DFT results

We ran PBEsol on InGa2PBi2 in I-4m2 (under biaxial strain of +3% in the (001) plane) and found that its DOS within ~0.2 eV of EF is 0.163 states/eV per atom, its elastic strain energy is 9.478 meV atom⁻¹ and its direction-averaged in-plane stress σip (positive for tension) is 1.717 GPa.

We ran MACE-MPA-0 (machine-learned potential) on VHI in P6_3/mmc and found that its VRH shear modulus G is 5.58 GPa, its Young's modulus (Voigt–Reuss–Hill average) is 15.76 GPa, its elastic stiffness coefficient c11 is 49.03 GPa, its elastic stiffness coefficient c12 is 41.29 GPa, its elastic stiffness coefficient c13 is 8.53 GPa and its elastic stiffness coefficient c33 is 60.48 GPa.

When a sheet of GeIn2Te4 (lattice fixed to that of GeBi2Te4) is calculated with PBEsol, the work function φ is 5.27 eV.

We ran rev-vdW-DF2 on Pb7SiC8 in P3m1 and found that its formation energy is 1.39 eV per atom.

We ran PBEsol on hafnium nitride (HfN) in P6_3/mmc (at p = 15 GPa) (remark: doubtful) and found that its mean carrier speed at the Fermi energy is 5.261 10⁵ m/s.

When Sc2AlBi3 in P-6m2 is calculated with PET-OMat-S (machine-learned potential) (remark: doubtful: it relaxed to a cell whose proportions differ from the given one's by over 8%), the formation energy is -0.25 eV per atom.

When HfZr3Si4O4 in I4mm is calculated with SCAN (remark: doubtful: it includes the strain energy of another functional's geometry), the formation energy is -1.96 eV per atom.

We ran PBE on γ-lithium arsenate in Pnma (under biaxial strain of -0.75% in the (001) plane) and found that its maximum first-shell As–neighbour separation r_max is 1.729 Å and its relative change in the (001) interplanar spacing is 0.582 %.